Simulation summary

aqueous conversion of [WO(HO2)(O2)2(H2O)]⁻ (distorted pentagonal bipyramidal, singlet, ligand bound by 5 O, protonated at O) to [WO(HO2)(O2)2]⁻ (pentagonal pyramidal, singlet, ligand bound by 5 O, protonated at O), balanced by liquid water; ligand, in any protonation state: peroxide; ωB97M-V/SMD//B3LYP-D4 with no outer waters (remark: not checked against measurements; a structure keeps a stray imaginary mode); standard Gibbs energy change (ΔG°, 25 °C) 0.8 kJ mol⁻¹
ZnInGaO4 [R3m], Ge on Ga's site, ordered model, charge +1, no free-carrier scattering, 1e20 defects/cm³, averaged over directions; PBEsol (partly with r²SCAN force constants) + T-matrix and Boltzmann transport (remark: the same calculation in r2SCAN missed its lab check on dopants that give free carriers; the defect's scattering is probably a little low; the real, disordered material conducts heat much less well; probably a little high, from the phonon mesh); κ$_L$ reduction at 300 K 1.9 %; Δ(1/κ) at 300 K 0.83 m K/kW